DFT results

Q: What does PBE give for the neutral P vacancy in CaCo2P2 in No. 139 (25-site supercell)?
A: The average outward breathing displacement of the defect's nearest neighbours is 0.116 Å and the greatest distance moved by any host atom is 0.134 Å.

Task: estimate the r2SCAN result for Si-site Ga (site 5 of 5) in C3Ge2Si5 in No. 8 (x_Ga = 20%).
Answer: N(E) within ~0.4 eV of E_F 0.097 states/eV per atom

Q: What does optB88-vdW give for Sn-site Mg in Nb6PbSn in No. 200 (1 out of 4) (remark: doubtful: the average over energy may be far from the value at the Fermi level itself, and can even change the other way)?
A: The N(E) within ~0.4 eV of E_F is 1.137 states/eV per atom.

Task: estimate the PBE result for a neutral Si-on-Sn antisite (next to 4 Sn) in Sn3Si in P-4m2 (32-atom cell).
Answer: theoretical energy gap between occupied and unoccupied states 0.000 eV

Task: estimate the HSE06@PBE result for a slab model of the (10-10) surface of OZn (slab thickness of about 11 Å).
Answer: E_vac − E_CBM 4.84 eV

Task: estimate the PBE+D4 result for a sheet of In2TeSe in R3m (2 layers).
Answer: theoretical E_g 0.77 eV

Q: What does PBEsol give for FeNiF4 in Cmmm?
A: The net magnetic moment μ is 1.00 μB/atom.

Q: What does PBE give for the (001) face of bcc In (film thickness 9.5 Å)?
A: The N(E) within ~0.2 eV of E_F is 0.459 states/eV per atom.